Simulation summary

WS2, sheet, +3% biaxial strain in its plane; MS2; ionization energy 5.68 eV
SnS2, atomically thin sheet; PBEsol; ionization energy 6.75 eV
SnPbBi4Te8, sheet; r2SCAN (remark: doubtful); ionization energy 5.44 eV
Cu2WS4, atomically thin sheet, uniaxial strain of +4% in the sheet plane, transverse to the shortest primitive vector; HSE06; ionization energy 6.50 eV
Bi2Se3, atomically thin sheet; PBEsol; ionization energy 5.93 eV
GeSe, sheet; PBE; ionization energy 4.55 eV
GeGaSbTe4, atomically thin sheet; HSE06 (remark: doubtful); ionization energy 5.30 eV
MoTe2, atomically thin sheet, -0.5% in-plane biaxial strain; LDA; ionization energy 5.13 eV